Calculated properties

| Crystal | Symmetry | observed | Functional | Formation energy from the elements [eV per atom] |
|---|---|---|---|---|
| CaO<sub>2</sub> | I4/mmm | formation enthalpy -157.5 kcal/mol | r2SCAN+rVV10 | -2.15 |
| antiperovskite Y<sub>3</sub>SnC | - | - | optB86b-vdW | -0.75 |
| FeIrO<sub>4</sub> | I4<sub>1</sub>md | - | r2SCANh | -1.20 |
| KCu<sub>4</sub>Sb<sub>2</sub> | R-3m | - | DFT (r2SCAN) | -0.17 |